DFT results

gas-phase oxidative addition of SiH₂Cl₂ to CuI to form CuH(SiHCl₂)I by CCSD(T)//ωB97X-D3(BJ) (remark: the same calculation in ωB97M-V missed its lab check on transition metals' reaction enthalpies; a large T1 diagnostic; a species has a lower, rearranged form; a species is a high-lying triplet, not what would really form) → H(products) − H(reactants) at 298 K 209.2 kJ/mol
prereaction complex for the ligand exchange RhF₆(g) + Si₂H₆(g) → RhHF₅(g) + SiH₃SiH₂F(g), S = 3/2 by ωB97X-D3(BJ) → S − S(separated reactants) at 298 K and 1 bar -105.5 J/(mol K), Hirshfeld group charge Q of the atoms originating from the first reactant -0.34 e, total spin population on the atoms of the first reactant 2.03
indium gallium zinc oxide (space group P2/m), V_In defect, Ga and Zn ordered in rows, charge -2, spin 1/2, on the In site with 6 O at a mean 2.19 Å, about Cs symmetry, nucleus: O with 1 Zn at 2.02 Å and 2 In at 2.23 Å, with the most spin by DD-PBE0 on HSE06 geometries → a_iso(¹⁷O) -50.4 MHz, anisotropic part b of the ¹⁷O hyperfine interaction (A∥ = a_iso + 2b) -133 MHz, ¹⁷O quadrupolar coupling constant C_Q -14.6 MHz, N↑ − N↓ in the atom's Voronoi cell 0.925 electrons
the gas-phase dissociation Ga(SiMe3)Cl2⁻ → GaCl2 + SiMe3⁻ by ωB97M-V//ωB97X-D3(BJ) (remark: not checked against measurements) → dissociation energy at 0 K 3.44 eV
polar orthorhombic (Pca21) HfO2 with La on 12.5% of the cation sites and compensating vacancies on 3.12% of the O sites, (111) film at 0% biaxial strain, one quasi-random Hf28La4O62 cell by DFT-LDA (remark: not checked against measurements; the polar phase is strongly distorted) → unit-cell parameter a 5.199 Å, b 5.046 Å, unit-cell parameter c 5.112 Å
gas-phase dissociative electron attachment e⁻ + NiCl2(cod) → NiCl(cod) + Cl⁻, cod: 1,5-cyclooctadiene by PBE0-D3(BJ)//ωB97X-D3(BJ) (remark: not checked against measurements) → reaction threshold energy from thermochemistry at 0 K -0.83 eV
Al(N(CH3)2)(acac) adsorbed on Al-terminated θ-CuAl2(001), acac: acetylacetonate by rev-vdW-DF2 → longest C-O bond length in the adsorbate 1.52 Å, aluminum–nitrogen bond length in the adsorbate 1.94 Å, longest C-N bond length in the adsorbate 1.49 Å
amorphous In-Ga-Zn oxide (In:Ga:Zn = 5:1:6), In atom (bonded to 6 O at 2.14 to 2.32 Å), defect-free, quenched sample 4 by HSE06 on r2SCAN geometries (remark: such values missed their lab check, which had only other elements; a learned potential made the glass) → nuclear quadrupole interaction constant C_Q(¹¹⁵In) -182 MHz